At the HSE06 level, the point defect Pt_In in In3AlAs4 (P-43m, #215) (an ordered alloy) shows a r_min(Pt–As), charge state q = +1 of 2.43 Å and a displacement of Pt from the lattice site in charge state +1 of 0.09 Å.